Calculated properties

Formula  Space group  Case  Method  Calculated band gap [eV]
V  -  (111) film, about 8 Å thick  HSE  0.00
GaAl3Mg4S10  Cm, #8  -  r²SCAN+D3(BJ)  2.09
(100) AlCo2Zr2 surface  Immm, #71  film 4.0 angstroms in thickness  HSE  0.00
Al2GaIn7P8Sb2  Pm, #6  -  GGA-PBEsol  0.00
VTc  Pm-3m  -  DFT-LDA  0.00
CaCdI4  C2/m  sheet, 1 layer  HSE06+D3  3.50
CaBiO2I  I4mm  (100) surface, 4.0 Å film  GGA-PBEsol  2.62
TiNiAg  I4mm  (110) surface, 13.4 Å film  HSE  0.00